Computed values

DFT (PBEsol) predicts that the (1 0 0) facet of LaRhGe$_3$ in I4mm (film thickness 4.4 Å) has a density of states within about 0.2 eV of the Fermi level of 0.701 states/eV per atom.
DFT (PBEsol) gives Zr$_4$Al$_2$CN in P$\bar{3}$m1 a density of states within about 0.4 eV of the Fermi level of 0.377 states/eV per atom.
PET-OMAD-S (machine-learned potential) predicts that HfWN$_2$ in P$\bar{6}$m2 has a volume of 12.4 Å³/atom.
HSE06@PBE predicts that the (100) surface of Li2Sr2CTe in Pmn21 (8.2 Å film) has an electron affinity of 2.13 eV.
DFT (PBE) gives the (1 0 0) facet of Ga$_2$AlSb$_3$ in I$\bar{4}$m2 (film thickness 4.4 Å) an electron affinity of 3.94 eV.
DFT (PBEsol) predicts that $\mathrm{C_{N}}$ in willemite-II silicon nitride in I$\bar{4}$3d (with 6.25% carbon) has a net spin moment of the cell of 1 μB and a largest spin moment on one atom of 0.338 μB.
r2SCAN+rVV10 predicts that inverse perovskite La$_3$InN has a density of states within about 0.4 eV of the Fermi level of 0.479 states/eV per atom.
r2SCAN meta-GGA predicts that GeSi3 in Pmn21 has a calculated smallest direct gap of 0.613 eV.